Computed values

TlSCN [#57] / r2SCAN meta-GGA / mean longitudinal optical phonon energy: 18 meV
SrMgGe [Pnma], electrons / HSE06 + spin-orbit coupling / S at carrier concentration 1e+18 cm⁻³ and T = 300 K: -393 μV K⁻¹ / S at carrier concentration 1e+19 cm⁻³ and T = 300 K: -204 μV K⁻¹ / S at carrier concentration 1e+20 cm⁻³ and T = 300 K: -101 μV K⁻¹ / S at carrier concentration 1e+21 cm⁻³ and T = 300 K: -57 μV K⁻¹